First-principles data

formula & space group & system & functional & remark & isotropic ⁹¹Zr hyperfine coupling a [MHz] \\
\hline
monoclinic ZrO2 & P21/c & N on O's site next to Y on Zr's site, charge +3, spin 1/2, on the O site with 3 Zr at a mean 2.09 Å, about C1 symmetry, nucleus: Zr with 6 O at 2.07 to 2.20 Å and 1 N at 2.42 Å, 2.42 Å from the atom with the most spin & HSE & the isotropic part is numerically unsure by about 3 MHz; the isotropic part lacks core polarization & 6.99 \\
ordered Hf0.5Zr0.5O2 & Pc & (La_Hf–Al_Hf) defect complex, polar orthorhombic phase, Hf and Zr in alternate (001) planes, charge -1, spin 1/2, about C1 symmetry, nucleus: Zr with 7 O at 2.02 to 2.28 Å, 2.28 Å from the atom with the most spin & DD-PBE0 on HSE06 geometries & this charge is never the stable one; the isotropic part is numerically unsure by about 3 MHz; the isotropic part lacks core polarization & 5.74 \\